Calculated properties

formula  symmetry  system  functional  remark  result
AgMg2  I4/mmm  (001) facet, 10.1 Å film  PBEsol  -  surface energy per unit area 0.79 J m⁻²
TlSe-type TlInTe2  I4/mcm  -  PW91  doubtful: the gap is so narrow that the bands may be crossed or inverted  calculated direct gap E_g,dir 0.365 eV
Sn2CuPt  P-3m1  (11-20) facet, 4.1 Å film  PBE  -  mean density of states in a window of roughly ±0.2 eV centred on E_F 0.397 states/eV per atom
AgSrAs  P63/mmc  (11-20) facet, 6.7 Å film  LDA  -  surface energy per unit area 1.08 J m⁻²